Computed values

## GeSi4H2I in C2/m
r2SCAN+rVV10 results
average volume per atom: 21.5 Å^3/atom